Computed values

When cubic CaCuBi in F-43m is calculated with the relaxation of a second structure type (r2SCAN), the change in DFT band gap on transformation to the ZrBeSi-type structure is 0.00 eV and the volume difference of the ZrBeSi-type polymorph relative to the original structure is 1.7 %.
When cubic ZrAuIn in F-43m is calculated with the relaxation of a second structure type (r2SCAN), the change in DFT band gap on transformation to the ZrBeSi-type structure is -0.60 eV and the volume difference of the ZrBeSi-type polymorph relative to the original structure is -10.6 %.
We ran the relaxation of a second structure type (r2SCAN) on half-Heusler lithium zinc arsenide and found that its change in DFT band gap on transformation to the ZrBeSi-type structure is 0.01 eV and its volume difference of the ZrBeSi-type polymorph relative to the original structure is 6.6 %.
When half-Heusler yttrium palladium bismuthide is calculated with the relaxation of a second structure type (r2SCAN), the change in DFT band gap on transformation to the ZrBeSi-type structure is -0.18 eV and the volume difference of the ZrBeSi-type polymorph relative to the original structure is -3.4 %.
We ran the relaxation of a second structure type (r2SCAN) on cubic CuCdP in F-43m and found that its change in DFT band gap on transformation to the ZrBeSi-type structure is 0.00 eV and its volume difference of the ZrBeSi-type polymorph relative to the original structure is -0.9 %.
We ran the relaxation of a second structure type (r2SCAN) on half-Heusler ScPtSb and found that its change in DFT band gap on transformation to the ZrBeSi-type structure is -0.75 eV and its volume difference of the ZrBeSi-type polymorph relative to the original structure is -3.5 %.